{"formula": "O vacancy with added NH near the interface of amorphous SiO2 on amorphous InGaZnO4", "case": "0.8 Å from interface 1 on the amorphous InGaZnO4 side", "xc": "HISS", "remark": "one site in one model; shallow levels aren't counted; includes a wider rearrangement of the stack", "stable charge with the Fermi level at the VBM of amorphous InGaZnO4 [e]": 2, "stable charge with the Fermi level at the CBM of amorphous InGaZnO4 [e]": 0.00}
{"formula": "O vacancy near the amorphous Al2O3/amorphous InGaZnO4 interface", "case": "2.4 Å from interface 1 on the amorphous InGaZnO4 side", "xc": "HISS", "remark": "one site in one model; shallow levels aren't counted; a nearby site is lower; a lower state of another sort isn't counted; a lower structure may be missing", "stable charge with the Fermi level at the VBM of amorphous InGaZnO4 [e]": 2, "stable charge with the Fermi level at the CBM of amorphous InGaZnO4 [e]": 0.00}